Computed values

- defect chalcopyrite Ga2ZnSe4, Cd substitutional on Zn, site fraction 1/5: HSE06 ΔE_sub 0.24 eV
- MoW2TaP4 (space group P-6m2), Cl substitutional on P (next to 3 Ta and 3 W), site fraction 1/16: SevenNet-l3i5 (machine-learned potential) ΔE_sub 2.32 eV
- PbHgSr (space group Cmc21), Ta substitutional on Sr, site fraction 1/8: rev-vdW-DF2 ΔE_sub 4.89 eV
- InBi3Se6 (space group P21/m), Br substitutional on Se (site 2 of 6), site fraction 1/24: PBEsol (remark: doubtful) ΔE_sub -0.55 eV
- AlIn2N2P (space group Pm), Se substitutional on P (next to 4 In), site fraction 1/4: SCAN+rVV10 (remark: doubtful: it includes the strain energy of another functional's geometry) ΔE_sub -0.02 eV
- L12 Pt3Co, Cu substitutional on Co, site fraction 1/8: MACE-MPA-0 (machine-learned potential) ΔE_sub -0.37 eV
- FePt2Zn (space group P4/mmm), Mn substituting for Fe, 1 in 8: SevenNet-0 (machine-learned potential) ΔE_sub -0.66 eV
- NbS (space group P-3m1), O substitutional on S, site fraction 1/18: PBEsol ΔE_sub -0.42 eV
- ScGaMgO4 (space group R3m), Al substituting for Mg, 1 in 4: MACE-MPA-0 (machine-learned potential) ΔE_sub -0.55 eV
- RhIr4Nb5 (space group P4/mmm), Pt substitutional on Rh, site fraction 1/4: PBEsol ΔE_sub -0.62 eV
- B11 AgTi (space group P4/nmm), W substitutional on Ti, site fraction 1/16: optB88-vdW (remark: doubtful: it includes the strain energy of another functional's geometry) ΔE_sub 1.15 eV
- SnZrScC (space group P-6m2), N substitutional on C, site fraction 1/8: HSE06 ΔE_sub -1.98 eV
- HfCoSi (space group Pnma), Pd substituting for Co, 1 in 8: BEEF-vdW ΔE_sub 0.12 eV
- Hf2Ge (space group I4/mcm), Si substitutional on Ge, site fraction 1/8: MS0 (remark: doubtful: it includes the strain energy of another functional's geometry) ΔE_sub 0.15 eV
- kesterite ZnCu2GeTe4, Ni substitutional on Zn, site fraction 1/4: LDA (remark: doubtful: it includes the strain energy of another functional's geometry) ΔE_sub 0.99 eV
- Ti6CSb (space group R-3), Sn substituting for Sb, 1 in 4: MS-B86bl (remark: doubtful: it includes the strain energy of another functional's geometry) ΔE_sub 0.33 eV
- SnAlAgSe4 (space group Imma), P substitutional on Se (next to 1 Ag, 2 Al and 1 Sn), site fraction 1/16: WC (remark: doubtful: it includes the strain energy of another functional's geometry) ΔE_sub 1.52 eV
- IrSr4O6 (space group R-3c), Pb substitutional on Ir, site fraction 1/4: HSE06 (remark: doubtful: it includes the strain energy of another functional's geometry) ΔE_sub 0.39 eV
- TiFe2O5 (space group C2/c), Ni substitutional on Fe, site fraction 1/8: N12 (remark: doubtful: it includes the strain energy of another functional's geometry) ΔE_sub 1.21 eV
- Al4InAsSb4 (space group R3m), Pb substitutional on In, site fraction 1/4: SOGGA11 (remark: doubtful: it includes the strain energy of another functional's geometry) ΔE_sub 0.92 eV
- AlIn2N3 (space group P63mc), Ga substitutional on Al, site fraction 1/8: HSE06 (remark: doubtful: it includes the strain energy of another functional's geometry) ΔE_sub 1.64 eV
- Cu3AsS4 (space group P-43m), Ta substitutional on As, site fraction 1/4: HSE06 (remark: doubtful: it includes the strain energy of another functional's geometry) ΔE_sub -3.27 eV
- AuPd3La2P4 (space group C222), Se substitutional on P (site 2 of 3), site fraction 1/12: r²SCAN ΔE_sub 0.41 eV
- GdFeO3-type TiLaO3, Ag substitutional on Ti, site fraction 1/8: r2SCAN+SOC (remark: doubtful: it includes the strain energy of another functional's geometry) ΔE_sub 4.35 eV
- triclinic CuWO4 (space group P-1), Ca substituting for W, 1 in 4: r2SCAN+D3(BJ) (remark: not the ground state; doubtful: it includes the strain energy of another functional's geometry) ΔE_sub 5.63 eV
- Co2ZrBSi (space group I4mm), Al substitutional on B, site fraction 1/5: GAM (remark: doubtful: it includes the strain energy of another functional's geometry) ΔE_sub 1.64 eV
- Ag2SrLi2P2 (space group R-3m), Si substitutional on P, site fraction 1/8: PET-MAD-S 1.6 (machine-learned potential) ΔE_sub 1.53 eV
- corundum-type Ti2O3 (space group R-3c), Sc substitutional on Ti, site fraction 1/16: r²SCAN ΔE_sub -1.30 eV
- BiRuSc2 (space group P4/mmm), Mn substitutional on Sc, site fraction 1/16: MACE-MPA-0 (machine-learned potential) ΔE_sub 1.51 eV
- GaZr3N2 (space group P63/mmc), Zn substitutional on Ga, site fraction 1/6: HSE06 ΔE_sub 1.06 eV
- AgC4NH3I (space group P-1), Al substituting for C (site 3 of 4), 1 in 16: rVV10 ΔE_sub 1.59 eV
- LiScPdSn (space group F-43m), Ga substituting for Sn, 1 in 8: HSE06 (remark: doubtful: it includes the strain energy of another functional's geometry) ΔE_sub 0.59 eV